Relaxed structures from a DFT study of these cases:
- C on O's site with added H near the interface of amorphous HfO2 on amorphous InGaZnO4
- C on O's site near the interface of amorphous HfO2 on amorphous InGaZnO4

They can include metastable forms and reference structures, such as a clean host or a free molecule. Learned potentials proposed many of the starting structures, and made any amorphous part.

A periodic cell (CGa20HHf40In20O159Zn20, charge -1), relaxed in r2SCAN:
261
Lattice="11 0 0 0 11 0 0 0 26.3517" pbc="T T T"
O 7.917 1.087 0.046
O 6.048 8.461 0.141
In 1.711 9.374 0.268
O 4.38 5.757 0.418
O 5.169 0.148 0.453
Ga 0.871 4.383 0.731
O 3.427 8.318 0.681
In 9.565 2.193 0.914
O 10.378 5.648 0.863
Zn 5.216 2.072 1.009
O 0.187 8.008 1.177
O 7.722 9.825 1.499
Zn 6.952 7.55 1.64
O 7.201 5.507 1.662
In 4.849 9.626 1.815
In 9.726 9.546 1.949
O 0.765 10.339 1.922
Zn 7.312 0.662 2.016
In 1.916 1.108 1.961
O 0.73 2.865 1.979
O 1.832 5.426 1.997
O 6.685 2.523 2.235
Ga 9.014 5.587 2.21
In 3.65 6.625 2.191
O 3.684 2.227 2.267
O 8.751 7.503 2.379
O 9.254 3.745 2.586
Ga 0.673 6.83 2.551
O 9.217 0.975 2.798
Zn 6.198 4.254 2.83
O 5.317 7.804 2.827
O 3.263 10.562 2.86
Zn 2.985 3.86 2.966
O 2.02 7.887 3.181
O 5.945 10.943 3.249
O 4.563 4.96 3.414
Ga 1.728 9.701 3.612
O 10.441 5.978 3.66
Zn 4.323 1.017 3.813
Zn 8.21 2.512 3.768
In 0.061 3.862 3.8
O 10.226 9.323 4.026
O 1.228 0.662 4.146
O 1.922 4.072 4.576
O 7.581 5.962 4.573
In 9.008 7.621 4.586
In 10.169 0.37 4.749
In 5.669 7.039 4.777
Ga 6.75 10.341 4.79
O 6.862 3.192 4.965
O 3.603 6.596 5.044
O 7.127 8.594 5.017
O 10.083 2.641 5.187
O 3.779 2.197 5.431
O 2.299 9.521 5.397
O 8.123 0.384 5.536
O 5.313 0.032 5.735
In 3.596 4.538 5.726
Ga 7.242 4.72 5.889
Zn 5.615 2.038 5.996
In 2.13 0.657 6.09
Ga 2.935 7.931 6.053
O 5.58 5.373 6.412
O 9.765 7.535 6.554
O 0.118 10.758 6.582
O 4.695 8.277 6.776
Ga 10.589 3.061 6.925
Zn 0.263 8.808 6.87
O 1.675 7.413 7.236
Ga 4.909 10.043 7.223
Ga 7.933 0.696 7.389
O 1.093 2.04 7.444
O 0.062 4.778 7.386
O 8.355 4.778 7.355
O 6.617 2.078 7.642
Ga 9.716 6.058 7.609
O 3.28 10.757 7.718
O 3.16 4.485 7.83
Zn 5.53 6.799 7.783
O 9.352 2.067 7.917
Zn 1.665 5.74 8.181
O 6.364 10.472 8.242
O 8.947 10.508 8.353
In 10.8 0.475 8.674
Zn 2.269 2.88 8.657
O 7.232 7.136 8.669
O 0.684 9.353 8.815
In 7.825 3.373 8.903
Zn 5.604 1.258 9.22
In 7.759 9.056 9.157
Ga 2.439 10.005 9.193
O 4.572 6.33 9.422
O 10.291 6.61 9.35
O 4.056 2.621 9.474
Ga 4.379 4.462 9.615
O 1.682 0.491 9.915
O 3.706 8.914 9.967
O 6.268 4.418 10.121
O 2.088 5.869 10.137
Ga 10.973 8.243 10.097
O 7.21 1.84 10.266
O 9.197 3.906 10.355
O 1.453 3.141 10.507
In 6.409 6.634 10.609
Ga 3.19 7.25 10.639
O 9.334 8.874 10.633
O 4.769 0.413 10.695
O 10.166 0.911 10.767
Ga 9.636 5.627 10.801
O 6.537 8.836 10.905
O 1.445 8.219 11.245
Ga 4.941 9.72 11.222
In 3.186 1.709 11.264
In 8.226 0.604 11.527
In 10.623 2.844 11.472
O 3.711 4.267 11.59
Ga 1.83 4.669 11.572
O 8.21 6.348 11.649
Zn 0.845 0.026 11.767
Zn 6.71 3.262 11.765
O 10.986 5.059 11.906
O 4.616 6.937 11.971
In 8.776 8.428 12.63
O 10.8 9.7 12.773
C 2.219 0.844 12.924
Ga 4.517 5.323 12.858
O 7.374 1.929 12.984
O 4.54 9.594 12.979
Ga 0.97 8.226 13.087
O 6.181 4.548 13.187
O 8.07 10.414 13.165
O 10.318 1.918 13.404
O 1.453 3.864 13.415
O 2.024 6.571 13.401
O 10.411 7.213 13.386
Zn 7.86 5.702 13.693
Zn 5.675 8.291 13.665
H 9.733 2.588 13.827
O 7.348 7.561 13.825
Zn 3.144 10.478 14.01
O 9.401 4.476 14.061
Hf 0.199 5.491 14.114
Zn 10.098 10.772 14.111
Hf 1.451 2.12 14.41
Hf 7.287 0.949 14.75
O 4.184 5.411 14.676
O 1.825 8.777 14.708
O 5.576 2.237 15.207
Hf 2.952 7.055 15.247
Hf 5.651 4.224 15.412
O 4.719 8.055 15.377
O 0.569 0.303 15.491
O 8.848 10.886 15.58
O 8.39 2.375 15.746
O 7.311 5.217 15.707
O 2.845 2.531 15.83
O 5.952 10.777 15.785
O 0.081 2.834 15.899
O 1.652 5.546 15.853
O 10.217 5.999 15.922
O 3.243 10.664 16.014
Hf 9.15 4.285 16.196
Hf 4.432 1.187 16.576
Hf 9.976 1.197 16.622
Hf 1.309 9.741 16.678
Hf 5.778 8.992 16.821
O 7.478 8.045 16.947
O 2.361 7.825 17.113
O 10.775 8.275 17.125
Hf 1.721 3.365 17.436
O 5.342 4.342 17.353
Hf 0.57 6.414 17.429
O 10.849 4.329 17.674
O 10.442 10.625 17.859
O 8.271 4.631 18
O 5.051 7.418 17.991
O 5.814 1.489 18.051
Hf 9.02 8.783 18.133
Hf 6.738 6.103 18.157
O 9.277 1.996 18.338
O 3.426 2.291 18.263
O 2.214 10.274 18.343
O 5.029 9.965 18.519
O 0.983 1.972 18.607
O 2.086 5.139 18.558
O 7.91 10.405 18.6
Hf 3.504 8.51 19.029
Hf 5.178 3.237 19.144
O 8.111 7.2 19.2
Hf 9.792 3.799 19.319
O 10.579 6.148 19.317
Hf 9.638 0.435 19.665
Hf 2.509 0.857 19.682
O 5.831 5.306 19.725
O 1.646 7.787 19.698
Hf 6.279 0.281 19.752
O 9.956 8.946 19.983
O 6.805 2.522 20.166
O 4.516 1.292 20.375
Hf 1.369 5.77 20.365
O 0.489 0.193 20.621
O 8.622 4.809 20.568
O 2.956 9.95 20.621
O 0.402 4.049 20.734
O 4.239 7.628 20.68
O 9.666 2.224 20.783
O 4.135 3.853 20.788
O 8.076 0.207 20.949
Hf 9.252 6.729 20.909
Hf 0.775 9.139 21.045
O 2.238 2.021 21.38
O 5.961 9.943 21.447
Hf 4.666 5.742 21.59
Hf 7.508 3.558 21.734
O 0.154 7.048 21.753
Hf 0.354 2.264 21.89
O 7.892 7.859 21.86
O 2.538 5.947 21.981
Hf 4.099 2.353 22.315
O 6.505 5.227 22.298
Hf 4.164 9.25 22.262
Hf 7.875 9.806 22.401
O 2.065 8.714 22.612
O 10.067 9.57 22.575
O 4.018 0.254 22.843
O 6.137 2.444 22.878
O 8.96 5.688 22.873
O 5.072 7.415 23.095
O 4.14 4.314 23.211
O 8.694 2.93 23.257
Hf 1.534 6.979 23.445
O 0.604 0.844 23.469
O 0.395 3.426 23.531
Hf 7.253 6.752 23.561
O 8.514 0.135 24.012
O 7.222 8.787 24.12
O 3.241 2.146 24.298
Hf 9.685 4.456 24.346
Hf 10.397 10.432 24.376
O 3.959 9.303 24.515
O 6.126 0.335 24.566
Hf 7.294 2.035 24.583
O 0.102 6.048 24.596
O 2.96 6.373 24.699
Hf 4.124 0.277 24.878
O 5.898 5.88 24.886
O 0.636 8.658 24.912
Hf 1.195 2.089 25.021
Hf 3.995 4.384 25.176
O 8.497 6.401 25.262
Hf 4.585 7.458 25.316
O 8.228 3.65 25.601
O 5.557 3.094 25.714
Hf 7.303 10.049 25.782
O 10.794 0.822 25.942
O 10.741 3.378 25.929
Hf 10.172 7.306 25.868
O 9.308 9.255 25.857
O 2.258 3.726 26.023
O 2.381 0.431 26.144
Zn 6.859 4.872 26.238

A periodic cell (CGa20HHf40In20O159Zn20, charge -1), relaxed in r2SCAN:
261
Lattice="11 0 0 0 11 0 0 0 26.3517" pbc="T T T"
O 7.812 1.045 0.055
O 6.011 8.399 0.124
In 1.699 9.324 0.232
O 4.346 5.718 0.448
O 5.154 0.078 0.456
Ga 0.847 4.356 0.74
O 3.402 8.269 0.69
In 9.445 2.197 0.879
O 10.358 5.622 0.914
Zn 5.225 2.02 0.992
O 0.192 7.986 1.129
O 7.605 9.781 1.546
Zn 6.976 7.535 1.613
O 7.169 5.452 1.716
In 4.818 9.566 1.821
In 1.866 1.056 1.911
In 9.683 9.6 1.877
O 0.732 10.311 1.859
O 0.796 2.884 2.026
O 1.829 5.392 1.997
Zn 7.249 0.596 2.082
O 3.656 2.145 2.188
In 3.635 6.59 2.25
O 6.65 2.435 2.301
Ga 8.979 5.537 2.275
O 8.79 7.487 2.311
Ga 0.643 6.793 2.476
O 9.237 3.685 2.65
O 9.248 0.881 2.657
O 5.353 7.759 2.797
O 3.197 10.451 2.841
Zn 2.921 3.761 2.894
Zn 6.193 4.191 2.9
O 1.97 7.843 3.156
O 4.501 4.835 3.449
O 5.846 10.871 3.404
Ga 1.612 9.634 3.596
Zn 4.222 0.943 3.714
O 10.459 5.955 3.66
Zn 8.191 2.435 3.831
In 0.104 3.872 3.826
O 10.333 9.325 3.951
O 1.247 0.623 4.111
O 7.691 5.999 4.493
In 9.139 7.623 4.532
O 2.001 3.998 4.604
In 10.227 0.393 4.655
In 5.803 7.193 4.759
Ga 6.848 10.387 4.846
O 3.692 6.764 4.906
O 6.802 3.269 4.971
O 7.308 8.66 4.983
O 8.195 0.672 5.243
O 10.192 2.624 5.199
O 3.775 1.779 5.382
O 2.058 9.422 5.457
In 3.692 4.741 5.563
Ga 7.303 4.805 5.836
Zn 5.509 2.105 6.019
In 2.049 0.672 6.116
Ga 2.994 7.957 6.071
O 5.967 0.072 6.306
O 5.674 5.58 6.279
O 9.927 7.527 6.481
O 0.012 10.822 6.583
O 4.764 8.437 6.657
Zn 0.398 8.818 6.737
Ga 10.712 3.011 6.946
Ga 7.91 0.988 7.107
O 0.137 4.76 7.285
O 8.393 4.865 7.318
O 1.864 7.326 7.338
Ga 4.905 10.098 7.438
Ga 9.829 6.061 7.546
O 1.152 2.016 7.565
O 6.565 2.211 7.641
O 3.399 4.401 7.611
Zn 5.576 6.928 7.693
O 3.192 10.735 7.706
O 9.302 2.16 7.85
Zn 1.799 5.51 8.038
O 8.593 10.573 8.043
O 7.244 7.227 8.592
In 10.529 0.353 8.688
O 0.604 9.31 8.715
In 7.781 3.528 8.864
O 5.802 10.389 9.001
In 7.733 9.115 9.149
Zn 2.124 2.224 9.222
O 4.505 6.54 9.221
Ga 2.31 9.979 9.16
Zn 5.554 1.387 9.317
Ga 4.223 4.537 9.334
O 10.323 6.494 9.311
O 3.998 2.562 9.708
O 1.511 0.424 9.943
O 6.096 4.59 9.884
O 2.442 5.379 10.009
Ga 10.997 8.139 10.008
O 3.592 9.027 10.065
O 7.053 2.185 10.275
O 9.657 0.861 10.539
In 6.36 6.631 10.514
Ga 3.153 7.144 10.453
O 9.397 8.86 10.501
O 8.98 3.939 10.594
O 1.086 2.99 10.67
Ga 9.69 5.615 10.85
O 6.643 8.749 10.956
Ga 5.078 9.754 10.97
O 1.465 7.837 11.08
O 5.511 0.486 11.371
In 7.738 0.576 11.393
In 10.256 2.578 11.564
Ga 1.768 4.426 11.586
O 8.199 6.37 11.573
Zn 7.064 3.511 11.774
O 4.505 6.839 11.814
Zn 1.494 0.237 11.917
In 3.995 1.96 11.886
O 3.65 4.089 11.916
O 0.118 5.305 11.904
In 8.741 8.372 12.456
O 0.306 9.844 12.522
H 4.404 8.293 12.66
O 4.569 9.259 12.795
O 7.746 2.036 12.944
Ga 4.497 5.365 12.889
Ga 1.08 8.268 13.039
O 8.197 10.387 13.014
O 6.208 4.591 13.141
C 2.811 0.89 13.205
O 10.805 1.598 13.253
O 10.451 7.411 13.39
O 1.419 3.941 13.485
O 2.077 6.734 13.552
Zn 7.848 5.812 13.719
Zn 10.136 10.797 13.663
O 7.372 7.633 13.771
O 9.389 4.625 14.018
Zn 6.127 8.965 14.046
Hf 0.217 5.579 14.08
Zn 3.32 10.344 14.292
Hf 1.466 2.133 14.364
Hf 7.545 1.013 14.679
O 4.254 5.489 14.719
O 1.902 8.916 14.841
O 5.736 2.206 15.169
O 9.219 0.037 15.344
O 4.696 8.195 15.327
Hf 5.698 4.233 15.364
Hf 2.994 7.1 15.366
O 6.458 10.429 15.353
O 0.885 0.418 15.706
O 7.293 5.287 15.708
O 8.481 2.417 15.823
O 2.88 2.696 15.833
O 0.152 2.942 15.855
O 1.681 5.546 15.932
O 10.247 6.051 15.9
Hf 9.162 4.341 16.146
O 3.956 10.65 16.199
Hf 10.164 1.282 16.614
Hf 4.414 1.49 16.587
Hf 5.617 9.184 16.842
Hf 1.091 9.686 16.765
O 7.315 8.092 17.014
O 2.238 7.84 17.183
O 10.633 8.25 17.179
O 5.311 4.239 17.287
Hf 1.71 3.459 17.396
Hf 0.524 6.418 17.457
O 10.798 4.352 17.675
O 4.894 7.443 17.886
O 10.371 10.614 17.852
O 5.763 1.454 18.047
O 8.237 4.701 17.957
Hf 6.666 6.182 18.082
Hf 8.885 8.784 18.165
O 9.276 2.015 18.332
O 3.388 2.394 18.302
O 2.206 10.283 18.273
O 0.963 1.933 18.443
O 2.029 5.184 18.606
O 7.838 10.45 18.608
O 5.027 9.89 18.716
Hf 3.414 8.506 19.037
Hf 5.153 3.283 19.169
O 8.003 7.204 19.22
Hf 9.694 3.839 19.296
O 10.493 6.139 19.34
Hf 9.522 0.473 19.639
Hf 2.432 0.874 19.634
O 5.718 5.346 19.645
O 1.546 7.805 19.737
Hf 6.188 0.258 19.812
O 9.859 8.913 20.007
O 6.761 2.546 20.17
O 4.453 1.302 20.378
Hf 1.28 5.777 20.397
O 0.389 0.224 20.576
O 8.527 4.829 20.566
O 2.838 9.971 20.623
O 0.333 4.028 20.71
O 4.158 7.635 20.695
O 9.549 2.259 20.805
O 4.091 3.862 20.8
Hf 9.174 6.735 20.912
O 8.003 0.2 20.974
Hf 0.678 9.163 21.069
O 2.163 2.026 21.345
O 5.893 9.941 21.515
Hf 4.597 5.746 21.584
Hf 7.476 3.544 21.752
O 0.067 7.03 21.79
Hf 0.273 2.256 21.869
O 7.816 7.845 21.883
O 2.469 5.943 22
Hf 4.028 2.348 22.306
O 6.435 5.22 22.271
Hf 4.071 9.235 22.262
Hf 7.811 9.796 22.425
O 1.986 8.704 22.621
O 10.012 9.57 22.581
O 3.925 0.237 22.841
O 6.069 2.428 22.871
O 8.877 5.648 22.901
O 5.014 7.401 23.111
O 4.075 4.304 23.215
O 8.612 2.914 23.314
O 0.537 0.829 23.453
O 0.312 3.409 23.529
Hf 1.456 6.971 23.464
Hf 7.179 6.726 23.567
O 8.452 0.108 24.035
O 7.2 8.753 24.147
O 3.18 2.131 24.286
Hf 9.618 4.434 24.38
Hf 10.337 10.428 24.389
O 6.058 0.297 24.545
O 3.881 9.279 24.527
Hf 7.202 2.015 24.601
O 0.024 6.032 24.624
O 2.888 6.354 24.721
Hf 4.061 0.258 24.861
O 5.828 5.825 24.885
O 0.55 8.637 24.902
Hf 1.134 2.08 25.002
Hf 3.959 4.357 25.18
O 8.419 6.344 25.308
Hf 4.52 7.424 25.33
O 5.508 3.032 25.696
O 8.186 3.599 25.681
Hf 7.213 10.03 25.797
O 10.729 0.827 25.929
Hf 10.098 7.285 25.901
O 9.251 9.26 25.925
O 10.701 3.364 25.955
O 2.213 3.703 26.008
O 2.328 0.401 26.116
Zn 6.853 4.91 26.255

A periodic cell (CGa20HHf40In20O159Zn20, charge -1), relaxed in r2SCAN:
261
Lattice="11 0 0 0 11 0 0 0 26.3517" pbc="T T T"
O 7.881 1.056 0.047
O 6.061 8.419 0.127
In 1.73 9.332 0.252
O 5.184 0.097 0.456
O 4.386 5.734 0.451
Ga 0.885 4.37 0.73
O 3.442 8.285 0.696
In 9.513 2.202 0.888
O 10.388 5.634 0.894
Zn 5.247 2.04 0.988
O 0.208 7.999 1.141
O 7.672 9.801 1.529
Zn 6.989 7.54 1.628
O 7.202 5.471 1.699
In 4.84 9.592 1.83
In 1.9 1.068 1.925
In 9.72 9.584 1.894
O 0.762 10.323 1.88
Zn 7.29 0.622 2.049
O 0.802 2.884 2.01
O 1.854 5.414 1.983
O 3.679 2.168 2.184
Ga 9.013 5.561 2.249
O 6.686 2.469 2.269
In 3.666 6.594 2.26
O 8.801 7.502 2.33
Ga 0.672 6.806 2.494
O 9.261 3.711 2.625
O 9.263 0.925 2.701
O 5.366 7.779 2.815
Zn 2.935 3.778 2.897
Zn 6.218 4.215 2.887
O 3.232 10.485 2.878
O 2.001 7.867 3.152
O 5.891 10.912 3.331
O 4.524 4.836 3.439
Ga 1.645 9.656 3.61
Zn 4.276 0.991 3.734
O 10.469 5.97 3.654
Zn 8.211 2.454 3.801
In 0.093 3.872 3.815
O 10.327 9.339 3.974
O 1.254 0.645 4.125
O 7.671 6.02 4.515
In 9.12 7.636 4.546
O 1.974 4.048 4.575
In 10.228 0.399 4.682
In 5.775 7.189 4.79
Ga 6.822 10.395 4.823
O 6.841 3.275 4.946
O 3.669 6.705 4.909
O 7.283 8.671 4.993
O 10.172 2.642 5.212
O 8.179 0.637 5.299
O 3.768 1.982 5.338
O 2.061 9.425 5.458
In 3.693 4.656 5.575
Ga 7.298 4.806 5.839
Zn 5.553 2.095 5.973
Ga 2.962 7.922 6.041
O 5.678 0.074 6.067
In 2.081 0.724 6.103
O 5.658 5.54 6.305
O 9.906 7.538 6.495
O 4.738 8.38 6.642
O 0.037 10.855 6.612
Zn 0.383 8.837 6.745
Ga 10.737 3.045 6.945
Ga 8.022 1.018 7.14
O 0.116 4.795 7.326
O 8.369 4.871 7.338
O 1.836 7.364 7.344
Ga 4.871 10.075 7.353
O 1.229 2.11 7.484
O 6.606 2.159 7.596
O 3.362 4.454 7.642
Ga 9.797 6.083 7.574
Zn 5.532 6.899 7.716
O 3.17 10.729 7.693
O 9.361 2.178 7.899
Zn 1.78 5.563 8.063
O 8.614 10.555 8.053
O 7.197 7.243 8.627
In 10.509 0.319 8.728
O 0.557 9.29 8.744
O 5.866 10.408 8.82
In 7.737 3.532 8.861
Ga 2.286 9.954 9.128
Zn 2.104 2.254 9.179
In 7.621 9.161 9.171
Zn 5.522 1.327 9.27
O 4.472 6.542 9.267
Ga 4.185 4.556 9.358
O 10.263 6.514 9.351
O 3.979 2.575 9.668
O 1.463 0.43 9.868
O 6.064 4.579 9.935
O 2.407 5.421 10.075
Ga 10.914 8.162 10.053
O 3.558 9.029 10.078
O 7.018 2.159 10.236
In 6.322 6.647 10.527
Ga 3.137 7.169 10.544
O 9.297 8.877 10.53
O 9.618 0.853 10.584
O 8.899 3.963 10.605
O 1.078 3.004 10.653
Ga 9.618 5.638 10.88
O 6.523 8.785 11.014
O 1.403 7.877 11.117
O 5.386 0.48 11.233
Ga 4.905 9.712 11.226
In 7.648 0.586 11.407
In 10.233 2.614 11.501
Ga 1.73 4.436 11.618
O 8.142 6.401 11.627
Zn 6.956 3.518 11.743
Zn 1.334 0.169 11.825
In 3.881 1.924 11.794
O 3.603 4.052 11.945
O 0.033 5.23 11.924
O 4.542 6.809 11.869
In 8.635 8.413 12.499
O 0.153 9.834 12.555
Ga 4.49 5.305 12.894
O 4.349 9.373 12.932
O 7.437 2.02 12.959
Ga 1.007 8.257 13.039
O 8.057 10.417 13.05
C 2.59 0.955 13.075
O 6.217 4.623 13.19
O 10.513 1.665 13.299
O 10.367 7.386 13.375
O 1.341 3.909 13.531
O 2.01 6.661 13.492
Zn 5.64 8.28 13.66
Zn 9.986 10.79 13.7
Zn 7.867 5.806 13.757
O 7.324 7.628 13.881
O 9.371 4.598 14.073
Hf 0.172 5.591 14.092
Zn 3.216 10.419 14.131
Hf 1.223 2.046 14.285
Hf 7.358 1.013 14.696
O 4.194 5.386 14.738
O 1.835 8.833 14.768
O 5.596 2.272 15.151
H 3.045 3.593 15.221
Hf 2.956 7.089 15.298
Hf 5.744 4.256 15.412
O 4.728 8.089 15.408
O 8.959 10.928 15.378
O 0.677 0.375 15.571
O 2.85 2.783 15.731
O 8.365 2.404 15.776
O 7.343 5.301 15.786
O 6.041 10.809 15.782
O 1.687 5.56 15.91
O 10.251 6.037 15.949
O 0.082 2.851 15.961
O 3.322 10.714 16.103
Hf 9.205 4.296 16.19
Hf 4.556 1.2 16.566
Hf 9.985 1.175 16.557
Hf 1.292 9.764 16.694
Hf 5.814 9.009 16.836
O 7.5 8.039 16.957
O 2.378 7.838 17.16
O 10.792 8.287 17.156
O 5.348 4.294 17.333
Hf 1.683 3.405 17.486
Hf 0.593 6.441 17.464
O 10.851 4.368 17.706
O 10.437 10.628 17.827
O 8.297 4.607 18.004
O 5.083 7.42 17.994
O 5.864 1.479 18.058
Hf 6.768 6.094 18.139
O 3.431 2.246 18.169
Hf 9.031 8.763 18.152
O 9.31 1.979 18.318
O 2.193 10.265 18.376
O 5.051 9.959 18.538
O 2.093 5.122 18.602
O 7.914 10.392 18.583
O 0.998 2.046 18.716
Hf 3.512 8.51 19.034
Hf 5.183 3.228 19.146
O 8.118 7.182 19.213
Hf 9.784 3.77 19.32
O 10.584 6.17 19.344
Hf 9.648 0.426 19.645
Hf 2.526 0.854 19.671
O 5.835 5.272 19.7
O 1.656 7.777 19.721
Hf 6.294 0.263 19.768
O 9.964 8.967 19.989
O 6.806 2.513 20.171
O 4.517 1.297 20.353
Hf 1.359 5.766 20.403
O 0.493 0.188 20.623
O 8.624 4.788 20.579
O 2.974 9.94 20.631
O 4.248 7.611 20.684
O 9.658 2.204 20.788
O 4.125 3.843 20.784
O 0.382 4.052 20.767
O 8.086 0.185 20.937
Hf 9.252 6.7 20.928
Hf 0.784 9.139 21.052
O 2.247 2.003 21.39
O 5.967 9.935 21.455
Hf 4.662 5.728 21.586
Hf 7.501 3.546 21.74
O 0.15 7.043 21.78
Hf 0.358 2.244 21.878
O 7.89 7.842 21.865
O 2.54 5.946 22.005
Hf 4.095 2.342 22.32
O 6.5 5.218 22.293
Hf 4.168 9.229 22.266
Hf 7.891 9.792 22.402
O 2.07 8.705 22.62
O 10.066 9.561 22.583
O 4.019 0.234 22.843
O 6.131 2.421 22.874
O 8.951 5.676 22.894
O 5.083 7.397 23.107
O 4.141 4.297 23.215
O 8.671 2.928 23.277
O 0.602 0.826 23.467
O 0.377 3.4 23.536
Hf 1.526 6.979 23.468
Hf 7.238 6.74 23.569
O 8.51 0.126 24.013
O 7.246 8.773 24.124
O 3.241 2.124 24.296
Hf 9.683 4.434 24.358
Hf 10.39 10.429 24.383
O 3.952 9.277 24.526
O 6.116 0.312 24.559
Hf 7.277 2.015 24.59
O 0.089 6.034 24.614
O 2.952 6.353 24.717
Hf 4.117 0.253 24.872
O 5.886 5.842 24.895
O 0.616 8.639 24.902
Hf 1.192 2.079 25.015
Hf 4.009 4.369 25.184
O 8.473 6.366 25.291
Hf 4.577 7.431 25.343
O 8.245 3.609 25.648
O 5.569 3.062 25.702
Hf 7.274 10.035 25.791
O 10.78 0.829 25.937
O 10.751 3.371 25.946
Hf 10.151 7.289 25.883
O 9.301 9.261 25.898
O 2.265 3.709 26.012
O 2.375 0.397 26.126
Zn 6.89 4.882 26.251
